Calculated properties

low-density non-crystalline InGaZnO$_4$ (mass density 5.53 g/cm³), Zn atom (bonded to 4 O at 1.96 to 2.09 Å), undefected host, quenched structure no. 7; LAK on r2SCAN geometries (remark: such values missed their lab check; a learned potential made the glass); ⁶⁷Zn NMR quadrupolar coupling parameter C_Q -26.8 MHz